Relaxed structures from a DFT study of the reaction Ru(CO)4* → Ru(CO)3* + CO* on Ru(0001) precovered with 5.9 O per nm²

They can include metastable forms and reference structures, such as a clean host or a free molecule. Learned potentials proposed many of the starting structures, and made any amorphous part.

A slab (O6Ru64), relaxed in rev-vdW-DF2 with the first 32 atoms held:
70
Lattice="10.8425 0 0 -5.4212 9.3898 0 0 0 25" pbc="T T F"
Ru 0 1.565 6
Ru 2.711 1.565 6
Ru 5.421 1.565 6
Ru 8.132 1.565 6
Ru -1.355 3.912 6
Ru 1.355 3.912 6
Ru 4.066 3.912 6
Ru 6.777 3.912 6
Ru -2.711 6.26 6
Ru 0 6.26 6
Ru 2.711 6.26 6
Ru 5.421 6.26 6
Ru -4.066 8.607 6
Ru -1.355 8.607 6
Ru 1.355 8.607 6
Ru 4.066 8.607 6
Ru 1.355 0.783 8.138
Ru 4.066 0.783 8.138
Ru 6.777 0.783 8.138
Ru 9.487 0.783 8.138
Ru 0 3.13 8.138
Ru 2.711 3.13 8.138
Ru 5.421 3.13 8.138
Ru 8.132 3.13 8.138
Ru -1.355 5.477 8.138
Ru 1.355 5.477 8.138
Ru 4.066 5.477 8.138
Ru 6.777 5.477 8.138
Ru -2.711 7.825 8.138
Ru 0 7.825 8.138
Ru 2.711 7.825 8.138
Ru 5.421 7.825 8.138
Ru 0.005 1.578 10.242
Ru 5.416 6.258 10.247
Ru -1.347 8.593 10.241
Ru 2.707 1.558 10.286
Ru 5.419 1.56 10.284
Ru 8.142 1.578 10.291
Ru -1.342 3.902 10.253
Ru 1.353 3.906 10.279
Ru 4.072 3.912 10.282
Ru 6.781 3.909 10.253
Ru -2.719 6.268 10.332
Ru 0.002 6.269 10.278
Ru 2.712 6.263 10.263
Ru -4.06 8.607 10.262
Ru 1.347 8.6 10.274
Ru 4.081 8.602 10.291
Ru 6.839 0.771 12.315
Ru 2.761 3.125 12.335
Ru 1.392 5.487 12.32
Ru 2.681 7.865 12.323
Ru 9.416 0.738 12.391
Ru 1.339 0.807 12.421
Ru 4.075 0.864 12.388
Ru 0.03 3.14 12.428
Ru 5.352 3.056 12.393
Ru 8.116 3.116 12.406
Ru -1.347 5.513 12.372
Ru 3.966 5.458 12.391
Ru 6.751 5.473 12.428
Ru -2.686 7.793 12.428
Ru 0.072 7.774 12.389
Ru 5.401 7.811 12.406
O -0.088 1.53 13.628
O 6.689 3.821 13.615
O -1.336 4.012 13.62
O 5.287 6.219 13.622
O -4.046 8.599 13.637
O -1.233 8.663 13.575
